Calculated properties

CuSrH3 (Pm-3m), substitutional Pt impurity at the Cu site (PtCu), on 1 of 8 sublattice sites
functional: DFT-LDA
average DOS within approximately ±0.4 eV of the Fermi level: 0.072 states/eV per atom

ordered InTe0.5Se0.5 (R3m), 2D slab, 2-layer
functional: PBE+D3(BJ)
cleaving energy: 0.3 J/m2

monoclinic tungsten diphosphide(100) slab, d_slab = 3.7 Å
functional: GGA-PBEsol
surface energy per unit area: 1.7 J/m2

α-cristobalite SiO2 (P41212), (001) surface, 7.0 Å film
functional: GGA-PBEsol
mean nearest-neighbour (NN) spacing: 1.584 Å
slab thickness between the outermost nuclei: 6.076 Å
shortest interatomic contact: 1.520 Å